BeZn2S3 in P3m1, (11-20) surface, 3.7 Å film by HSE06@PBE → calculated band gap 4.6 eV